DFT results

We ran DFT (PBEsol) on CaMg2 (space group Fd-3m, #227) and found that its shear elastic modulus is 20 GPa and its Young's modulus of elasticity is 49 GPa. Measurements on CaMg2 (P63/mmc) find a shear modulus of 21.3 GPa (Voigt average from measured stiffnesses).
We ran r2SCAN+rVV10 on bismuth phosphide (BiP) (space group R3m, #160) and found that its shear elastic modulus is 32 GPa and its Young's modulus of elasticity is 80 GPa.